According to rev-vdW-DF2, the band of the bend of OH bonded to Si (the lower in wavenumber of 2 such; 2 modes per cell) at the reacting site after the step Hf-O-H* + HfCl4 → Hf-O-HfCl3* + HCl (earlier: HfCl4 binds at O-H and loses Cl as HCl, then H2O replaces the grafted group's Cl with OH, releasing HCl (three times)) on α-cristobalite SiO₂(101) slab bearing 4.9 single silanols (≡Si-OH) per square nanometer of surface (1.6 nm² surface cell) (remark: not checked against measurements; the product may have lower forms; less sure, as it couples to atoms that were held) has an out-of-plane IR intensity per cell of 73 km/mol.